Ir$_{5}$Zn$_{2}$SiB$_{2}$ in P4/mbm by r2SCAN meta-GGA -> magnetization M 0.0 μ_B/atom
filled skutterudite YFe$_{4}$P$_{12}$ by r2SCAN meta-GGA -> magnetization M 0.0 μ_B/atom
Ba2FeTaO6 in P4/mmm by r²SCAN+U -> volume per atom 13 Å³ per atom
RbLi4Ti16Ga14Al4 in P4/mmm, no. 123 by r²SCAN+rVV10 -> calculated E$_{g}$ 0.0 eV